{"compound": "Li3MgPd2Ge2", "space_group": "P3m1", "method": "r²SCAN", "volume [Å³ per atom]": 16.3}
{"compound": "CaTiOF4", "space_group": "Cc", "method": "GGA-PBEsol", "total magnetic moment per atom [μB/atom]": 0.00}
{"compound": "Ba2Al2GeSi", "space_group": "Imm2", "method": "GGA-PBEsol", "phonon-limited resistivity along the most conductive direction at 300 K [uOhm cm]": 71.96, "ratio of the largest to the smallest principal resistivity": 3.66, "resistivity due to phonon scattering at 77 K, calculated with Ziman's formula [uOhm cm]": 20.23, "phonon-limited (1/ρ)(dρ/dT) at T = 300 K [% per K]": 0.35, "Drude scattering time τ at 300 K [fs]": 4.4, "PBEsol plasma energy [eV]": 3.41}
{"compound": "Li3CoNi3Al7", "space_group": "R-3", "method": "r²SCAN", "E_f [eV atom⁻¹]": -0.47}
{"compound": "ScCoSn", "space_group": "P63/mmc", "method": "r²SCAN", "total magnetic moment per atom [μB/atom]": 0.00}
{"compound": "Tl3SbTe3", "space_group": "P1", "method": "r2SCAN+rVV10", "ε(0)": 102.1}
{"compound": "Na4SnSb3", "space_group": "Pmm2", "method": "r2SCAN+rVV10, from the optical spectrum", "plasma frequency ω_p of the free electrons [eV]": 2.83}
{"compound": "BaNiSn3", "space_group": "I4mm", "method": "r²SCAN", "width of the spectral range with hyperbolic behavior [eV]": 0.00, "C*_ab": 2, "L* colour parameter": 80, "a*": 2, "b* value": 1, "smallest eigenvalue of the plasma frequency tensor [eV]": 3.59}
{"compound": "PbCl2-type BaBrCl", "space_group": "Pnma", "method": "r2SCAN+rVV10", "lowest optical phonon frequency [1/cm]": 52, "highest phonon frequency [1/cm]": 224}
{"compound": "BaHBO2", "space_group": "P21/c", "method": "r2SCAN, of the electrons alone, at long wavelengths", "refr. index": 1.744, "birefringence δ": 0.130}
{"compound": "potassium ditelluride", "space_group": "P-62m", "method": "r2SCAN+rVV10 with independent particles and HSE06's gap, at long wavelengths", "IPA birefringence Δn(0) in the static limit": 0.786, "long-wavelength refractive index (IPA)": 2.16}
{"compound": "La2NIBr2", "space_group": "Ima2", "method": "r²SCAN", "volume [Å³ per atom]": 29.3}
{"compound": "ScMoB2", "space_group": "Pnma", "method": "r²SCAN", "total magnetic moment per atom [μB/atom]": 0.00}
{"compound": "ordered AlSb0.4As0.6", "space_group": "I-4m2", "method": "r²SCAN", "volume [Å³ per atom]": 25.4}
{"compound": "zinc sulfate", "space_group": "I-4", "method": "r2SCAN+rVV10", "computed minimum direct band gap [eV]": 5.91}
{"compound": "Rb2LiYBr6", "space_group": "I4/m", "method": "HSE", "computed minimum direct band gap [eV]": 5.49}
{"compound": "Mg3MoO6", "space_group": "R-3", "method": "r2SCAN+U", "E_f [eV atom⁻¹]": -2.60}
{"compound": "chalcopyrite CdSiAs2", "space_group": "I-42d", "experimental value": "band gap 1.55 eV (chalcopyrite, 298 K, direct)", "method": "an optimally tuned hybrid with spin-orbit coupling", "computed E_gap [eV]": 1.41}
{"compound": "CaPt3In", "space_group": "R3m", "method": "a learned potential, which relaxed it where DFT didn't", "volume after relaxation with a machine-learning potential only [Å³ per atom]": 19.46, "MLIP formation energy of the MLIP-relaxed structure [eV atom⁻¹]": -0.480, "energy above hull after MLIP-only relaxation [meV/atom]": 259}
{"compound": "In3AsSe3", "space_group": "R3m", "method": "r2SCAN+rVV10", "volume [Å³ per atom]": 28.5}
{"compound": "PbGe2Se3", "space_group": "Ama2", "method": "r2SCAN+rVV10", "E_f [eV atom⁻¹]": -0.34}
{"compound": "magnesium hydroxide", "space_group": "P41212", "experimental value": "Mg(OH)2 (P-3m1): cohesive energy 2005.9 kJ/mol (298.15 K, atomisation enthalpy at 298 K); Mg(OH)2 (brucite, P-3m1): density 2.4 g/cm³ (synthetic)", "method": "r²SCAN", "mass per unit volume [g/cm³]": 2.61, "cohesive energy [eV atom⁻¹]": 4.25}
{"compound": "CsCuMgS2", "space_group": "I-4m2", "method": "r²SCAN", "volume [Å³ per atom]": 23.7}
{"compound": "Ba6Hf5TiO18", "space_group": "P-3m1", "method": "r²SCAN", "total magnetic moment per atom [μB/atom]": 0.00}
{"compound": "K3VO4", "space_group": "P213", "method": "r²SCAN", "ε_∞": 2.68, "lowest optical phonon frequency [1/cm]": -56, "maximum phonon frequency ω_max at Γ (with NAC) [1/cm]": 899}
{"compound": "TmPtOS2Cl", "space_group": "P-3m1", "method": "r2SCAN+rVV10", "mass per unit volume [g/cm³]": 7.12, "energy above the convex hull of competing phases [meV/atom]": 16}
{"compound": "strontium hydride bromide", "space_group": "P4/nmm", "method": "r2SCAN+rVV10", "E_f [eV atom⁻¹]": -1.63}
{"compound": "Zn2W3O8", "space_group": "P63mc", "method": "r²SCAN", "mass per unit volume [g/cm³]": 9.34, "cohesive energy [eV atom⁻¹]": 5.80}
{"compound": "Al2TaO4(PO4)", "space_group": "I-4", "method": "r2SCAN+rVV10", "computed E_gap [eV]": 5.69}
{"compound": "Ca2AgAl3", "space_group": "R-3m", "method": "r²SCAN", "volume [Å³ per atom]": 21.1}
{"compound": "La2WO6", "space_group": "P212121", "experimental value": "La2WO6 (phase not stated): formation enthalpy -2807 kJ/mol", "method": "r²SCAN", "E_f [eV atom⁻¹]": -3.27}
{"compound": "rubidium hexafluoroplumbate", "space_group": "P31c", "method": "HSE", "computed minimum direct band gap [eV]": 5.65, "computed band-gap energy (incl. SOC) [eV]": 5.63}